{"formula": "cubic Ba4 K1 O12 U3", "sg": "Im3̄m", "xc": "HSE06", "calculated band gap [eV]": 3.83}